Calculated properties

formula, case, method, remark, overall reaction energy per atom removed [eV]
sixfold-coordinated site on the α-AlF3 (01-12) surface, "reaction Al* + 3 F* + TMEDA(g) → Al vacancy + AlF3(TMEDA)(g) (TMEDA = tetramethylethylenediamine) at a top Al atom (originally bonded to 6 F), A = 1.92 nm² per surface cell", rev-vdW-DF2//r²SCAN+rVV10, not checked against measurements, 2.82